DFT results

Compound  Symmetry  Case  Functional  Remark  Result
Cu2O(SO4)  C2/m  (10-1) surface, ending in O over O and Cu  DFT-r2SCAN  -  moment within spheres of topmost atoms (Cu) 0.62 μB
NbLaNaKO₅  P4/nmm  point defect Mg_Na  r²SCAN with HSE06 band edges  further charges may be stable  transition level above valence band (+1/0) 4.02 eV; transition level below conduction band (+1/0) 1.04 eV
klebelsbergite (Sb₄O₁₀SH₂)  -  point defect V_O, site 4a at 0.12 0.49 0.59  r²SCAN with HSE06 band edges  further charges may be stable  transition level above valence band (+2/0) 2.16 eV; transition level below conduction band (+2/0) 2.49 eV; transition level above valence band (0/-2) 3.04 eV; transition level below conduction band (0/-2) 1.60 eV
Ga0.733Au0.267Sb  F-43m  random alloy  r²SCAN+rVV10  Its Au was calculated without spin, though such an ion may have a moment. In our three tests the state with spin was the lower, so these values may be a wrong state's  volume 28.4 Å³ per atom
P2Te2O9  Cc  O vacancy, site 4a at 0.07 0.09 0.17  r²SCAN with HSE06 band edges  -  unpaired electrons (charge +2) 0.00; unpaired electrons (charge 0) 0.00; unpaired electrons (charge -1) 1; unpaired electrons (charge -2) 0.00
Ta2Ge  I4/mcm  (112) surface, ending in Ta over Ta2Ge2  DFT-r2SCAN  -  tensile surface stress averaged over directions 1.0 N/m
HfY₂O₅(100) slab  Cmcm  HfY2O5-terminated, with HfY2O5 beneath, from the bulk band edges  DFT-r2SCAN  -  electron affinity 0.86 eV
cation-ordered rock-salt lithium orthoniobate  -  small hole polaron  DFT-r2SCAN  -  trapping energy 0.74 eV; level above valence band 1.85 eV; distortion energy 1.11 eV; hopping barrier 0.35 eV